Simulation summary

V_As near the Al2O3/As-terminated In0.5Ga0.5As(001) interface, 3.8 Å from interface 1 toward the In0.5Ga0.5As bulk, top As-terminated (001) In0.5Ga0.5As/Al2O3 boundary, bonds to 2 Ga + 2 In
functional: TASK
remark: one site in one model; the defect moves or rebonds away from this site; includes a wider rearrangement of the stack; not converged with the cell's size; the same calculation in HSE06 missed its lab check
transition level above valence band of In0.5Ga0.5As (-1/-3): 0.28 eV